| Crystal | Space group | Case | Functional | Result |
|---|---|---|---|---|
| MnP-type iron monophosphide | #62 | +3% isotropic strain within the (010) plane | GGA-PBEsol | distance from phosphorus to the furthest atom in its first coordination sphere 2.625 angstrom; strain perpendicular to the (010) plane -2.608 % |
| PrN (praseodymium mononitride) | #225 | - | MACE-MPA-0 (machine-learned potential) | bulk modulus B 144 GPa |
| ZrGeSi2O8 | P2/m | - | MACE-MPA-0+D3(BJ) (machine-learned potential) | bulk modulus B 249 GPa |
| HfZrW2P4 | Pmm2 | -2.25% biaxial strain in the (010) plane, other dimensions held | CHGNet 0.3.0 (machine-learned potential) | strain-induced change in total energy 21.02 meV per atom; mean in-plane stress σ∥ (positive = tensile) -9.957 GPa |
| NiW | #166 | - | GGA-PBEsol | volume per atom 13.4 Å^3/atom |
| PtNi2Al3 | #42 | - | r2SCAN meta-GGA | electronic density of states near the Fermi level (within about 0.2 eV) 0.378 states/eV per atom |
| AgCl | Pm-3m | - | WC | energy difference ΔE vs. the rock salt (B1) structure 117.6 meV per atom |
| SnZnO2 | #11 | - | rSCAN | computed lowest direct bandgap 1.797 eV |
| chalcopyrite silver aluminium telluride | - | - | GGA-PBEsol | direction-averaged hole mass mh (harmonic mean) 0.225 m_0 |
| CoPd5Cl2 | - | 2D form | PET-OMat-S (machine-learned potential) | formation energy -0.11 eV per atom |
| ZnZrI6 | #146 | - | PBE+D3(BJ) | volume per atom 36.3 Å^3/atom |
| K2GeBr6 | P21/c | - | PET-OMat-S (machine-learned potential) | volume per atom 34.3 Å^3/atom |